Calculated properties

Q: What does r2SCAN on HSE06 geometries give for the (Mn(Ga)–Sc(Ga)) defect complex in hexagonal GaN (charge -1, spin 5/2, about Cs symmetry, nucleus: Ga with 4 N at 1.91 to 1.97 Å, 3.17 Å from the atom with the most spin)?
A: The ⁶⁹Ga quadrupole coupling constant is -12.3 MHz and the N↑ − N↓ in the atom's Voronoi cell is 0.009 electrons.